Crystal, Space group, Case, Theory, Remark, Result
the gas-phase reaction Ir(C5Me5)(chd) → Ir(C5Me5) + chd, -, "chd: 1,3-cyclohexadiene", r2SCAN-D4//PBE0-D3(BJ), not checked against measurements, bond dissociation energy at 298 K (as an enthalpy) 439.0 kJ/mol
"acidic Si–O hydrolysis (cluster: Si(OH)₂F-OSiH₃, model for: SiO₂, etchant: aq. H₃O⁺)", -, "no further explicit waters, etchant at 1 mol/L, associative path", LC-ωPBE-D3(BJ)/SMD//B3LYP-D4, "this method missed its lab check; with so few waters the separated reactants lie too high, so the etchant seems too reactive", "relative Gibbs energy of the pre-reactive complex (25 °C, separated reactants as zero) 4.5 kJ/mol; Gibbs free energy of the first transition state (Si-O bond formation and H transfer) relative to the separated reactants at 25 °C 84.7 kJ/mol; ΔG_IM relative to the sum of the isolated reactants (adduct intermediate, T = 25 °C) 53.8 kJ/mol; ΔG_TS2 relative to the free reactants (Si-O breaking, T = 25 °C) 84.3 kJ/mol; ΔG of the product complex vs. separated reactants (25 °C) 40.2 kJ/mol"
SiF₃I* dissociation to SiF₃* and I* on Mo/Si-terminated t-MoSi₂(110), -, -, harmonic transition-state theory on optB88-vdW//rev-vdW-DF2, the same calculation in rev-vdW-DF2 missed its lab check on barriers; DFT didn't follow the whole path, "log10 of the forward rate constant in s⁻¹ at 200 °C 11.2; log10 of the forward rate constant in s⁻¹ at 300 °C 11.4; log10 of the forward rate constant in s⁻¹ at 400 °C 11.6; log10 k_b (s⁻¹ per site, unit coverages) at 300 °C -1.5; common logarithm of the reaction probability per molecule striking the surface from the gas at 300 °C 0.0"
3C-SiC, F-43m, "Cu on Si's site, in its lowest form at each charge", HSE06, the spin is unsure; not checked against measurements, "relaxation volume ΔV_rel of the -1 charge state, Fermi energy at the valence band edge 3.9 Å³; relaxation volume for q = -1, E_F at the CBM 4.3 Å³; change in formation energy per unit tensile biaxial strain in the (001) plane for charge state -1 with the Fermi level at the valence band maximum -74 meV/%; strain derivative of the defect formation energy for uniaxial stress along [110] (tensile strain positive), charge state -1, E_F at the VBM, minimum over defect orientations -63 meV/%; max. dE_f/dε over orientations (uniaxial stress ∥ [110], tensile ε > 0, q = -1, E_F = E_VBM) -15 meV/%"
"interstitial Li atom in amorphous hydrogenated silicon carbonitride, a-SiCN:H, containing 21 at.% H", -, "charge 0, mean over cells", r²SCAN, not checked against measurements; the glass is a bond-switching model; charge or spin leaves the guest in some cells; the guest binds to a flaw of the glass in some cells, activation barrier for moving 10 Å from the ground-state site 1.25 eV
Ge dangling bond back-bonded to three Ge atoms near the GeO₂/Ge(001) interface (model 2), -, "2.3 Å into the Ge from interface 1, total charge 0, reaction: Ge• + H2 → Ge-H + H", r2SCAN+rVV10, "one path at one site in one model; the released atom ends up bonded, not free; not checked against measurements", forward energy barrier 1.11 eV
the reaction Al(iPr-amd)(CH3)* → Al(iPr-amd)* + CH3* on Al-terminated θ-CuAl2(001), -, "iPr-amd: N,N'-diisopropylacetamidinate", RPBE//rev-vdW-DF2, this method puts whole depositions too far uphill, ΔE of reaction with adsorbates at infinite separation -0.02 eV
C(111) surface, Fd-3m, "18.5 Å slab, relaxed in the 1×1 cell, cut between atomic planes 1.54 Å apart, for the C atom 2.49 Å below the outermost atom", r²SCAN, -, outward relaxation relative to the bulk-terminated position 0.01 Å; in-plane displacement from the bulk position 0.00 Å; net Bader charge 0.00 e; shortest C-C interatomic distance 1.535 Å; on-site magnetic moment m 0.00 μ_B
anatase cell of 8 TiO₂ units with strontium replacing 1 of the titanium atoms and 2 H in the interstices, -, "lowest arrangement found, stress-free, space group P2, the ideal anatase cell's axes a ≤ b", LDA, not checked against measurements; includes local shifts around the defects, mean Ti polar displacement ⟨u_a⟩ 0.025 Å; mean Ti polar displacement ⟨u_b⟩ 0.025 Å; mean polar off-centring of titanium along the c axis 0.000 Å; P_ion (formal charges) 2.1 μC/cm²
amorphous In-Ga-Zn-O (In:Ga:Zn = 3:1:2), -, "O atom (bonded to 3 In; 3.99 Å from the defect) at interstitial H (charge -1; as H on metal; nearest metals In at 1.8 Å, In at 2.0 Å, In at 2.8 Å, In at 3.0 Å and In at 3.4 Å)", HSE06 on r2SCAN geometries, such values missed their lab check; a learned potential made the glass; usually not the lowest form at this charge; includes a lasting rearrangement of the glass, ¹⁷O quadrupole coupling C_Q (eQV_zz/h) 4.77 MHz
amorphous Ga2O3, -, "O atom (bonded to 3 Ga; 2.74 Å from the defect) at an O vacancy holding one H (charge -1; as H on metal; the missing O was bonded to 4 Ga; nearest metals Ga at 1.2 Å, Ga at 1.5 Å, Ga at 3.2 Å, Ga at 3.4 Å and Ga at 3.4 Å)", LAK on r2SCAN geometries, "such values missed their lab check; a learned potential made the glass; metals trap two of the electrons, and in HSE06 such forms are almost never as stable as charge +1", ¹⁷O quadrupole coupling C_Q (eQV_zz/h) 5.16 MHz
In-Zn-O in the amorphous phase (In:Zn at. ratio 1:1), -, "Zn atom (bonded to 5 O; to 4 O without the defect; 2.73 Å from the defect) at interstitial H (charge -1; as a hydroxyl; nearest metals Zn at 2.4 Å, Zn at 2.6 Å, Zn at 2.7 Å, Zn at 2.7 Å and Zn at 2.9 Å)", r²SCAN, "not checked against measurements; a learned potential made the glass; it may ionize in a larger cell; metals trap two of the electrons, and in HSE06 such forms are almost never as stable as charge +1; includes a lasting rearrangement of the glass; without the cell's charged background, about 0.2 eV higher per unit of positive charge; with the core hole its sign may differ", initial-state Zn 1s core-level binding energy shift relative to the Zn average in the defect-free film 0.04 eV; initial-state chemical shift of the Zn 1s XPS binding energy from the same atom's defect-free value -0.14 eV
In-Ga-O in the amorphous phase (In:Ga at. ratio 3:1), -, "In atom (bonded to 5 O at 2.07 to 2.29 Å) (the lower in coupling of 2 such), defect-free, quenched sample 2", LAK on r2SCAN geometries, "such values missed their lab check, which had only other elements; a learned potential made the glass", ¹¹⁵In NQCC (C_Q) -175 MHz
bare Ru(0001), -, "Si atom (bonded to 3 C and Cl) of intact adsorbed SiMe3Cl, coverage 0.99 per nm²", r2SCAN ΔSCF on r2SCAN+rVV10 geometries, "its lab check passed, but had no case like this; at best metastable, as a reacted form is lower", "Si 2p3/2 binding energy (referenced to the Fermi level, calibrated to one measured line) 101.30 eV"
Si(110) covered by a monolayer of hydrogen (one atom bound to each uppermost Si), -, "reaction Si-H* + BCl3 → Si-BCl2* + HCl, 1.25 nm² cell", r2SCAN+rVV10, not checked against measurements, "energy of the adsorbed products relative to the separated reactants 0.69 eV; reaction energy including product desorption, relative to the separated reactants 0.84 eV; E_des of the gaseous product 0.15 eV"
gaseous C4H6F (SMILES F[C]1CCC1), -, -, ωB97M-V//ωB97X-D3(BJ), not checked against measurements, adiabatic electron affinity (AEA) 0.37 eV
Ag filling a single Rh vacancy 0.8 Å beneath the MnP-type RhSi(011) surface with Si termination, -, axes b < a < c, rev-vdW-DF2, -, perpendicular height of silver measured from the outermost atoms of the clean surface -0.34 Å; Ag off-centering distance 0.46 Å; d_min(Ag–Si) 2.49 Å; d_min(Ag–Rh) 2.80 Å; Bader effective charge of Ag -0.20 e; max. host atom displacement 0.23 Å
bare C54-TiSi2(001), -, "surface Si atom (bonded to 2 Si and 4 Ti, and to C of the adsorbate; level with the adsorbate-free surface's top heavy atom) beside intact adsorbed CF3COOH, coverage 0.64 per nm²", r2SCAN+rVV10, "the thin slab distorts; the surface is metastable, as it has a lower form", Si-Si bond length (min) 2.51 Å; maximum bond distance r_max(Si–Si) 2.53 Å; d_min(Si–Ti) 2.61 Å; distance from Si to its farthest bonded Ti neighbor 2.91 Å; Si–C bond length to the adsorbate 1.99 Å
glassy SiO₂ of low density, -, "reaction Si-O + HF → Si-F + H-O of one molecule with one Si-O bond, at one 1.62 Å bond picked as typical, with the attacked Si bonded to 4 O, and the leaving O to 2 Si at an angle of 125° to the bond, before the molecule comes", r2SCAN+rVV10, the glass is a bond-switching model, net atomic charge on the attacked Si (Bader) 3.26 e; QTAIM charge of the leaving O atom -1.63 e
WSi₂, I4/mmm, Co substitutional on Si, r2SCAN + defect scattering theory, "not checked against measurements; only the initial slope, as a whole at.% may add far less; may not be converged with the cell's size; spin-orbit coupling would change it; the functionals differ widely", "orientationally averaged specific residual resistivity (dilute limit) 96.8 μΩ cm per at.%; Δρ_0,a/c in the dilute limit 114 μΩ cm per at.%; c-axis residual resistivity per atomic percent in the dilute limit 61.9 μΩ cm per at.%"
low-density non-crystalline InGaZnO₄ (mass density 4.75 g/cm³), -, "Ga atom (bonded to 4 O at 1.79 to 1.89 Å), defect-free, quenched sample 6", LAK on r2SCAN geometries, such values missed their lab check; a learned potential made the glass, nuclear quadrupole coupling constant C_Q of ⁷¹Ga -25.2 MHz
As₂Se₃, C2/m, Cr interstitial, r2SCAN+rVV10 with HSE06 band edges, a lower state may be missing; less sure for a partly filled d or f shell; this method missed its lab check, (+3/+2) charge transition level above the VBM 0.37 eV; (+3/+2) charge transition level below the CBM 0.69 eV; (+2/0) charge transition level above the VBM 0.75 eV; (+2/0) charge transition level below the CBM 0.31 eV
the aqueous cleavage of the B-N bond of B(NH2)(OH)-NHB(NH2)2 (a cluster model of boron nitride) by HF with H3O⁺, -, "3 further explicit waters, etchant at 1 mol/L, its parts already together, associative path", ωB97M-V/C-PCM//B3LYP-D4, this method missed its lab check, "relative Gibbs energy of the pre-reactive complex (25 °C, separated reactants as zero) -21.9 kJ/mol; relative Gibbs energy of TS1 (B-F formation, 25 °C, separated reactants taken as zero) -16.7 kJ/mol; Gibbs energy change from the separated reactants to the first intermediate (adduct) at 25 °C -82.2 kJ/mol; G_rel of the 2nd TS (3 H transfers, T = 25 °C, zero at isolated reactants) -26.8 kJ/mol; ΔG(IM2) relative to isolated reactants (adduct, T = 25 °C) -95.6 kJ/mol; ΔG of the product complex vs. separated reactants (25 °C) -108.5 kJ/mol"
gaseous ZrClBr, -, name: bromochlorozirconium, ωB97X-D3(BJ), -, harmonic wavenumber of normal mode 1 of 3 in order of increasing frequency 42 cm^-1; harmonic wavenumber of normal mode 2 of 3 in order of increasing frequency 270 cm^-1; harmonic wavenumber of normal mode 3 of 3 in order of increasing frequency 397 cm^-1
the reaction MoO(NH)(OH)* → MoO(NH)* + OH* on Mo/N-terminated β-Mo2N(001), -, -, harmonic transition-state theory on rev-vdW-DF2, this method missed its lab check on barriers; the program warned about an electronic state, "log10 of the forward rate constant in s⁻¹ at 200 °C 7.3; log10 of the forward rate constant in s⁻¹ at 300 °C 8.3; log10 of the forward rate constant in s⁻¹ at 400 °C 9.0; log10 k_b (s⁻¹ per site, unit coverages) at 300 °C 7.9"
amorphous HfO₂ film surface with an areal OH density of 6.7/nm², -, "reaction Ru(EtCp)2 → Ru(EtCp)* + EtCp* (Ru(EtCp)2 = bis(ethylcyclopentadienyl)ruthenium), 1.19 nm² cell", r2SCAN+rVV10, not checked against measurements; one patch of a glass that a learned potential made, energy of the adsorbed products relative to the separated reactants 1.53 eV
gas-phase reaction GaMe2(O2CH) → GaHMe2 + CO2, -, -, CCSD(T)//PBE0-D3(BJ), not checked against measurements, ΔH(298 K) of reaction 115.6 kJ/mol
second intermediate in the aqueous cleavage of the Zr-N bond of ZrF3-NHZr(OH)3 (a cluster model of the oxidised surface of a nitride of Zr) by H2O2 (keeping its O-O bond), -, "3 further explicit waters, etchant at 1 mol/L, a path on which the metal first binds the new group; at this point: with the bond whole and a new group other than water on the metal", B3LYP-D4/C-PCM, -, Zr–N distance to the leaving group 2.337 Å
SiI₃N(C(CH₃)(NCH(CH₃)₂))(CH(CH₃)₂) on Si-terminated CoSi₂(111), -, -, RPBE//rev-vdW-DF2, "the same calculation in rev-vdW-DF2 missed its lab check; a lower, chelated state may have been missed", "chemisorption or physisorption energy (negative if bound) 1.05 eV; formation energy with respect to gaseous CH₄, NH₃, SiH₄, HI and H₂ 7.56 eV"
Zn in place of one Ta atom 4.0 Å below the Al-terminated Al3Ta(110) surface, -, -, BEEF-vdW on rescaled rev-vdW-DF2 geometries, the same calculation in rev-vdW-DF2 missed its lab check on pure metals, "E_sub (Zn replacing Ta, solid Zn and Ta as references) 1.88 eV"
CCHN dissociation into CHC and N on NiAl(110), -, -, non-spin-polarized r2SCAN+rVV10//rev-vdW-DF2, the same calculation in rev-vdW-DF2 missed its lab check; these minima needn't be the lowest, forward reaction barrier relative to the local minimum directly before the TS 1.311 eV; reverse activation barrier from the local minimum immediately after the transition state 1.105 eV
pair of neutral Ru and Sb atoms in vacuum, -, "lowest electronic state found, relative to the separate atoms", scalar-relativistic ωB97M-V, not checked against measurements, interaction energy at a separation of 1.4 Å 45.30 eV; interaction energy at a separation of 1.5 Å 28.41 eV; interaction energy at a separation of 1.6 Å 17.30 eV; interaction energy at a separation of 1.8 Å 5.191 eV; interaction energy at a separation of 2 Å 0.169 eV; interaction energy at a separation of 2.2 Å -1.555 eV